First-principles data

* decomposition of surface-bound RhCl(PF3)2 to surface-bound Rh(PF3)2 and Cl on Rh(111) with 7.6 coadsorbed CO per nm², supercell area of 1.57 nm²: harmonic transition-state theory on r2SCAN+rVV10//rev-vdW-DF2 (remark: the same calculation in rev-vdW-DF2 missed its lab check on clean surfaces' barriers; the slab's lower magnetic state isn't used; may be too fast, as any rise to the separated fragments isn't counted) log10(kf/s⁻¹) at 200 °C 11.0, log10(kf/s⁻¹) at 300 °C 11.3, log10(kf/s⁻¹) at 400 °C 11.5, log10 of the reactive uptake coefficient at 300 °C, excluding site blocking by the layer 0.0